Calculated properties

Sr₃Hf₂S₇ [I4/mmm, tetragonal] by DFT (r2SCAN) → directionally averaged hole effective mass (harmonic mean) 0.735 m0
cubic antiperovskite Ba₃SnO, under biaxial strain of +3.6% in the (110) plane, other dimensions fixed by DFT (r2SCAN) → theoretical band-gap energy 0.00 eV
C6H5NO3 [P21/m], at 4 GPa by HSE06+BSE → lowest direct exciton binding energy 1.388 eV, lowest bright exciton energy 2.841 eV
W2O5 [C2/c] by AM05 → average volume per atom 11.7 Å^3/atom
PbMg₄S₃Se₂ [Imm2, orthorhombic] by hybrid DFT (HSE06) → formation enthalpy -1.25 eV/atom
Na₂InBiI₆ [R3, rhombohedral] by DFT (r2SCAN) → directionally averaged hole effective mass (harmonic mean) 0.460 m0
Cd₂Hg₈Se₃STe₆ [Pm, monoclinic] by DFT (PBEsol) → formation enthalpy -0.19 eV/atom
GeCl₂F₂ [Fdd2, orthorhombic] by evGW@r2SCAN → theoretical direct gap Eg,dir 9.857 eV
CoAl₂Si₂ [C2/m, monoclinic] by DFT (PBEsol) → DOS within ~0.2 eV of EF 0.292 states/eV per atom
Rb₂ZnCl₂Br₂ [I4/mmm, tetragonal] by DFT (PBEsol) → electron effective mass 0.46 m0
Nb₂Co [P3̄m1, trigonal], -3% isotropic strain within the (0001) plane by DFT (PBEsol) → average volume per atom 14.6 Å^3/atom
Au3TaTe4 [P-42m] by DFT (PBEsol) → DOS within ~0.2 eV of EF 0.122 states/eV per atom
NaTiTa₂O₆ [Fm3̄m, cubic] by MACE-MPA-0 (machine-learned potential) (remark: without LO-TO splitting) → highest phonon wavenumber at q = 0 (without LO–TO splitting) 861 cm⁻¹
SiSSe [P2₁/c, monoclinic] by rev-vdW-DF2 (remark: doubtful) → directionally averaged hole effective mass (harmonic mean) 1.919 m0
VCrIr₆ [P4/mmm, tetragonal] by LDA+SOC → DOS within ~0.2 eV of EF 0.812 states/eV per atom, max. atomic spin moment ms 1.387 μ_B, max. abs. orbital moment on a single atom 0.025 μ_B
AuCd-type MoPt, -0.5% strain applied along the [100] axis by DFT (r2SCAN) → maximum distance from Pt to its first-shell neighbors 2.838 Å, mean lateral strain ε_lat 0.123 %